Calculated properties

At the RPBE ΔSCF on r²SCAN+rVV10 geometries level, a Cl atom (bonded to 2 Cu of the surface) of the adsorbed product of the step MoCl5 → MoCl4* + Cl* on bare Cu(110) (coverage 0.93 per nm²) (remark: not checked against measurements; the product may have lower forms) shows a ΔBE(Cl 2p3/2) vs. Cl bonded to H in HCl(g) (adsorbate-free surface work function Φ added) of -5.04 eV.